DFT results

Within LDA, TaNb5P6 (space group Amm2) (-3% biaxial (100) strain at constant perpendicular cell length) is found to have a calculated energy band gap of 0.00 eV.

Within DD-PBE0, LiSbO2 (space group P4/nmm) is found to have a calculated E_g^dir of 1.406 eV.

Within WC, MgMnSe2 (space group P-4m2) (P = 1.5 GPa) is found to have a highest spin moment of any atom of 4.163 Bohr magnetons.

Within LDA, CrPt9Ag2 (space group P4/mmm) (spins ferromagnetic) is found to have a total magnetic moment per atom of 0.21 μ_B/atom.